Simulation summary

compound  space group  case  theory  remark  Ru binding energy (one added atom) [eV]
AlHf2N MAX phase  P6_3/mmc, #194  interstitial Ru  DFT-r2SCAN  with the framework broken  0.10